Simulation summary

MgCd3S3Se in P3m1 by DFT (PBEsol) → calculated smallest direct gap 0.988 eV